Within DFT-PBEsol, HfO₂ in the monoclinic P21/c structure, Si content 6.25% of cation sites, uncompensated oxygen-vacancy content 3.12% of oxygen sites (zero stress, one Hf₃₀Si₂O₆₂ special quasirandom structure (SQS)) (remark: not checked against measurements) is found to have a shortest edge of the pseudocubic cell of 5.093 Å, a middle edge of the pseudocubic cell of 5.120 Å and a longest edge of the pseudocubic cell of 5.295 Å.

P21/c monoclinic HfO₂ with cation-site Nb (6.25%) and anion-site N (3.12%) (zero stress, one Hf₃₀Nb₂O₆₂N₂ special quasirandom structure (SQS)) was studied in DFT-r2SCAN (remark: not checked against measurements), where its shortest edge of the pseudocubic cell equals 5.106 Å, its middle edge of the pseudocubic cell equals 5.171 Å and its longest edge of the pseudocubic cell equals 5.298 Å.

Within DFT-HSE06, monoclinic (P21/c) Hf0.5Zr0.5O2 with Al on 12.5% of the cation sites and W on 6.25% of the cation sites (stress-free, one quasi-random Hf13Zr13Al4W2O64 cell) (remark: not checked against measurements) is found to have a shortest edge of the pseudocubic cell of 5.086 Å, a middle edge of the pseudocubic cell of 5.095 Å and a longest edge of the pseudocubic cell of 5.321 Å.

Within DFT (LDA), tetragonal P42/nmc ZrO₂ co-doped with Gd on 12.5% of cation sites and F on 6.25% of anion sites (zero stress, one Zr₂₈Gd₄O₆₀F₄ special quasirandom structure (SQS)) (remark: not checked against measurements) is found to have a shortest edge of the pseudocubic cell of 5.086 Å, a middle edge of the pseudocubic cell of 5.088 Å and a longest edge of the pseudocubic cell of 5.146 Å.